MgCd5Te6 [Cm], (010) surface, 20.6 Å film by HSE06 hybrid DFT → electron affinity 3.84 eV